Compound & Symmetry & Case & Theory & Remark & Result \\
\hline
NbN & Fm-3m, cubic & under [211] uniaxial tensile stress & GGA-PBEsol & in r2SCAN the structure is unstable, or nearly so, even before it's strained & true axial stress σt under 15% tensile strain 27.5 GPa; true axial stress σt under 17.5% tensile strain 32.7 GPa; true axial stress σt under 20% tensile strain 37.1 GPa; true axial stress σt under 22.5% tensile strain 40.2 GPa; true axial stress σt under 25% tensile strain 41.2 GPa; true axial stress σt under 26.2% tensile strain 40.8 GPa \\
Co & P63/mmc, hexagonal & uniaxial strain εzz, z ⊥ (11-20), εxx = εyy = εxy = 0 & RPBE & past the first instability in PBEsol & true axial stress σt under 42% tensile strain 27.3 GPa; true axial stress σt under 45% tensile strain 27.3 GPa; true axial stress σt under 48% tensile strain 27.1 GPa; true axial stress σt under 51% tensile strain 26.8 GPa; true axial stress σt under 54% tensile strain 26.9 GPa; true axial stress σt under 57% tensile strain 27.1 GPa \\
ZnS & P63mc, hexagonal & wurtzite phase, under uniaxial tensile stress in the [2-1-10] direction & r²SCAN & - & true axial stress σt under 30% tensile strain 11.4 GPa; true axial stress σt under 32.5% tensile strain 11.1 GPa \\
Mo & Im-3m, cubic & periodically ordered alloy containing 1 Ca_Mo per 16 Mo lattice sites, Mo15Ca cell in Pm-3m, no net charge, uniaxial-stress tension in [100], other stress components zero & GGA-PBEsol & - & true axial stress σt under 1% tensile strain 3.38 GPa; true axial stress σt under 2.5% tensile strain 8.09 GPa; true axial stress σt under 5% tensile strain 14.8 GPa; true axial stress σt under 7.5% tensile strain 20.1 GPa; true axial stress σt under 10% tensile strain 23.8 GPa; true axial stress σt under 12.5% tensile strain 25.0 GPa \\